{"formula": "α-cristobalite SiO2(101) with 4.9 single silanols per nm²", "case": "band of the O-H stretch of weakly hydrogen-bonded OH bonded to Si (the lower in wavenumber of 2 such; 2 modes per cell) at the reacting site after the step O-SiMe3* + AlCl3 → O-AlCl2* + SiMe3Cl (earlier: SiMe3(NMe2) binds at O-H and loses NMe2 as HNMe2), 1.6 nm² cell", "xc": "r2SCAN+rVV10", "remark": "the product may have lower forms", "mean length of the stretching bonds [Å]": 0.969, "Cartesian force constant between the bond's two atoms (along the bond) [eV/Å²]": 46.6, "hydrogen-bond length from H to Cl or O [Å]": 2.37}